Calculated properties

- decomposition of adsorbed Mo(PF₃)₆ to adsorbed Mo(PF₃)₅ and adsorbed PF₃ on Mo(110) with 6.8 preadsorbed O atoms per nm², A = 1.75 nm²: optB88-vdW//rev-vdW-DF2 (remark: the same calculation in rev-vdW-DF2 missed its lab check on clean surfaces' barriers) transition-state energy relative to the adsorbed reactant 1.34 eV, saddle-point energy with respect to the gaseous reactant 0.46 eV
- the reaction (CH3)2NNH2* → N(CH3)2* + NH2* on Ru(0001) precovered with 1.9 (MeCp) per nm², 1.59 nm² cell: RPBE//rev-vdW-DF2 (remark: the reactant is unbound in this method, so this means little) transition-state energy relative to the adsorbed reactant 0.34 eV
- Al(CH₃)₂ClF* dissociation into Al(CH₃)ClF* and CH₃* on the Al/Ru-terminated RuAl(110) surface: RPBE//rev-vdW-DF2 (remark: an adsorbate has partly split; the barrier may be too low, as DFT didn't follow the whole path) transition-state energy relative to the adsorbed reactant 0.14 eV
- reaction Al(EtCp)I2* → AlI2* + (EtCp)* on Al/Ir-terminated IrAl(110): rev-vdW-DF2 (remark: this method missed its lab check; an adsorbate's ring lies on the surface, and has nearly left its metal; further bonds break past the saddle) transition-state energy relative to the adsorbed reactant 0.70 eV
- the reaction Al(acac)(CH3)2* → Al(CH3)2* + acac* on Al/Cu-terminated θ-CuAl2(101), acac: acetylacetonate: r2SCAN+rVV10//rev-vdW-DF2 (remark: the same calculation in rev-vdW-DF2 missed its lab check; the barrier may be far too high, as the path may not begin at the reactant's lowest pose; DFT didn't follow the whole path) transition-state energy relative to the adsorbed reactant 0.79 eV, saddle-point energy with respect to the gaseous reactant -0.53 eV
- dissociation of adsorbed OCHCHCO into adsorbed OCCHCO and H on Rh(100): rev-vdW-DF2 (remark: this method missed its lab check) transition-state energy relative to the adsorbed reactant 0.72 eV, saddle-point energy with respect to the gaseous reactant -2.23 eV
- reaction CO* → C* + O* on Ru/Si-terminated CsCl-type RuSi(110) precovered with 6.2 CO per nm², A = 0.97 nm²: optB88-vdW//rev-vdW-DF2 (remark: the same calculation in rev-vdW-DF2 missed its lab check on clean surfaces' barriers; the surface itself rearranges) transition-state energy relative to the adsorbed reactant 2.25 eV, ETS − E(separately adsorbed products) 1.80 eV, saddle-point energy with respect to the gaseous reactant 0.92 eV, ΔΔE_TS (covered − clean, each vs. gas phase) -0.14 eV
- the reaction AlH(CH3)2* → AlH(CH3)* + CH3* on Al/Co-terminated CoAl(110) precovered with 6.6 CO per nm², 0.91 nm² cell: RPBE//rev-vdW-DF2 (remark: the layer rearranges into a higher form than its reference, and a lower one may exist) transition-state energy relative to the adsorbed reactant 0.77 eV, ETS − E(separately adsorbed products) 0.97 eV, saddle-point energy with respect to the gaseous reactant 0.11 eV
- reaction Si(CH3)(N(C(CH3)(NCH3))(CH3))* → SiN(C(CH3)(NCH3))(CH3)* + CH3* on Ni(111): RPBE//rev-vdW-DF2 transition-state energy relative to the adsorbed reactant 0.96 eV
- reaction Ti(N(CH3)2)2Cl2* → Ti(CH3NCH2)(N(CH3)2)Cl2* + H* on Si-terminated C54-TiSi2(111) precovered with 5.1 I per nm², A = 1.36 nm²: optB88-vdW//rev-vdW-DF2 (remark: the same calculation in rev-vdW-DF2 missed its lab check on clean surfaces' barriers) transition-state energy relative to the adsorbed reactant 1.23 eV, saddle-point energy with respect to the gaseous reactant 0.38 eV
- the reaction Al(CH3)3* → Al(CH3)2* + CH3* on Al/Rh-terminated RhAl(110) precovered with 15.8 Rh per nm², 1.01 nm² cell: RPBE//rev-vdW-DF2 (remark: a bond is so stretched that an adsorbate may be little more than its pieces; an adsorbed state may be short-lived; it may split as it lands; only an estimate, as no saddle converged; further bonds break past the saddle) transition-state energy relative to the adsorbed reactant 0.05 eV
- reaction Ni(tmeda)Cl2* → Ni(tmeda)Cl* + Cl* on Al-terminated Ni2Al3(10-11), tmeda: tetramethylethylenediamine: optB88-vdW//rev-vdW-DF2 (remark: the same calculation in rev-vdW-DF2 missed its lab check; it probably has a faster way to split) transition-state energy relative to the adsorbed reactant 0.01 eV, saddle-point energy with respect to the gaseous reactant -5.02 eV